DFT results

1. gaseous AlH3(AsH3), name: (arsine)trihydridoaluminium: ωB97X-D3(BJ) Al Hirshfeld charge 0.24 e, Hirshfeld net atomic charge of each hydrogen atom bonded only to the central aluminum atom -0.18 e, Hirshfeld charge on the arsine ligand 0.29 e
2. In-Ga-Zn oxide (amorphous, 10:1:1 metal atomic ratio), In atom (neighbours O at 2.09, 2.09, 2.16, 2.18 and 2.28 Å; nearest metal In at 3.36 Å; 2.5 Å from the defect) at an O vacancy (charge +2; the missing O was bonded to 3 In; nearest metals In at 2.3 Å, In at 2.3 Å, In at 2.5 Å, In at 3.1 Å and In at 3.2 Å): r2SCAN ΔSCF (remark: not checked against measurements; a learned potential made the glass; without the cell's charged background, about 0.2 eV higher per unit of positive charge) core-electron binding energy shift ΔCEBE of In 3d from the In mean in the defect-free film 0.44 eV
3. bare TiN(100), reaction MoO2Cl2 → MoO2Cl2* (between the inhibitors) at a full inhibitor layer of benzotriazole (bound by benzotriazole → C6H4N3* + ½ H2; 5.0 per nm²), less one molecule per cell,, 1.78 nm² cell: optB88-vdW//r2SCAN+rVV10 (remark: not checked against measurements; the top may be a constrained point on the way into the layer) ΔE$_{TS}$ (vs. separated reactants) 0.58 eV
4. missing oxygen atom in the amorphous In$_{2}$O$_{3}$ network, mean over samples: DD-PBE0 (remark: a learned potential made the glass; not checked against measurements; some of its traps are shallow in r2SCAN, and may ionise in a larger cell) E$_{CBM}$ − ε(+2/0), each charge state in its own ground-state site -0.34 eV